First-principles data

Within HSEsol, a two-dimensional (2D) nanosheet of WMoSe4 is found to have a calculated energy gap of 2.05 eV.
Within r2SCAN+D3(BJ), cubic CaGa5 (space group F-43m) (at 1 GPa) is found to have a calculated energy gap of 0.00 eV.